First-principles data

*CH2CH → *CH2C + *H over Mo(111); RPBE//rev-vdW-DF2; forward barrier Ea,fwd, referenced to the adsorbed reactant 0.41 eV
the reaction Al(Me-amd)* → Al* + Me-amd* on Ru(10-15), Me-amd: N,N'-dimethylacetamidinate; optB88-vdW//rev-vdW-DF2 (remark: the same calculation in rev-vdW-DF2 missed its lab check); forward barrier Ea,fwd, referenced to the adsorbed reactant 0.30 eV